Q: What does DFT (LDA) give for Ta2S5 [C2/m] (remark: doubtful: it includes the strain energy of another functional's geometry)?
A: The formation energy per atom is -0.72 eV/atom.

Q: What does PET-OMat-S (machine-learned potential) give for MgGeSi2P4 [I-4, No. 82]?
A: The formation energy per atom is -0.16 eV/atom.

Q: What does revTPSS give for TiMoRu3Co3 [P-4m2] (remark: doubtful: it includes the strain energy of another functional's geometry)?
A: The formation energy per atom is -0.10 eV/atom.

Q: What does PET-OMat-S (machine-learned potential) give for Sc2TlBi3 [P-6m2]?
A: The formation energy per atom is -0.26 eV/atom.

Q: What does DFT (PBEsol) give for ordered Zr0.5Ti0.5Nb2N3 [C2, No. 5]?
A: The formation energy per atom is -1.47 eV/atom.

Q: What does MACE-MPA-0 (machine-learned potential) give for the V-Mn-Zn compound VMnZn6 [P4/mmm, No. 123]?
A: The formation energy per atom is -0.03 eV/atom.

Task: estimate the MACE-MPA-0 (machine-learned potential) result for the Ti-Mo-Co compound TiMoCo4 [R-3m, No. 166].
Answer: formation energy per atom -0.13 eV/atom

Q: What does PET-MAD-S 1.6 (machine-learned potential) give for the indium gallium aluminum antimonide In2GaAl3Sb6 [Cm, No. 8]?
A: The formation energy per atom is -0.23 eV/atom.

Task: estimate the DFT (PBEsol) result for the Mn-Pd-Co-Pt compound MnPdCoPt5 [Pmm2, No. 25].
Answer: formation energy per atom -0.14 eV/atom

Q: What does DFT (LDA) give for the sodium tantalum niobium oxide Na3TaNb2O9 [Cmmm, No. 65] (remark: doubtful: it includes the strain energy of another functional's geometry)?
A: The formation energy per atom is -2.91 eV/atom.

Q: What does DFT (PBE) give for SiPb [P63mc]?
A: The formation energy per atom is 0.47 eV/atom.

Task: estimate the DFT (PBEsol) result for the Mo-Pb compound MoPb2 [I4/mmm, No. 139].
Answer: formation energy per atom 0.60 eV/atom

Q: What does DFT (PBEsol) give for the nickel bismuth antimonide Ni4Bi3Sb [P-3m1, No. 164] (P-3m1 order with 50% unlike pairs)?
A: The formation energy per atom is -0.12 eV/atom.

Task: estimate the PET-OMat-S (machine-learned potential) result for Co4Mn2SiSb [R-3m, No. 166].
Answer: formation energy per atom -0.25 eV/atom

Q: What does SevenNet-l3i5 (machine-learned potential) give for FeCoNi [I4mm]?
A: The formation energy per atom is -0.07 eV/atom.

Task: estimate the DFT (LDA) result for In2GaSb3 [P3m1] (remark: doubtful: it includes the strain energy of another functional's geometry).
Answer: formation energy per atom -0.09 eV/atom

Task: estimate the PET-OMAD-S (machine-learned potential) result for InGaTe2 [R-3m].
Answer: formation energy per atom -0.26 eV/atom

Q: What does rVV10 give for HfTiV2O8 [P2] (remark: doubtful: it includes the strain energy of another functional's geometry)?
A: The formation energy per atom is -2.97 eV/atom.

Task: estimate the PBE+U result for Mn3Bi2O8 [Cmce].
Answer: formation energy per atom -1.78 eV/atom

Q: What does PET-MAD-S 1.6 (machine-learned potential) give for HfSi [Cmmm] (started as Amm2)?
A: The formation energy per atom is -0.44 eV/atom.
In experiments on HfSi (Pnma), the formation enthalpy is -142 kJ/mol, or -0.737 eV/atom (298 K).

Task: estimate the PBE+D3 result for the calcium indium oxide Ca2In2O5 [Ima2, No. 46] (remark: doubtful: it includes the strain energy of another functional's geometry).
Answer: formation energy per atom -2.22 eV/atom

Q: What does revPBE+D3(BJ) give for ordered In0.5Ga0.25Al0.25Sb [Cm, No. 8] (remark: doubtful: it includes the strain energy of another functional's geometry)?
A: The formation energy per atom is 0.02 eV/atom.

Q: What does PBE+U give for the cesium lithium cobalt oxide Cs2Li3CoO4 [Ibam, No. 72]?
A: The formation energy per atom is -1.78 eV/atom.

Task: estimate the SevenNet-l3i5 (machine-learned potential) result for Mg3PAs [Pmm2, No. 25].
Answer: formation energy per atom -0.58 eV/atom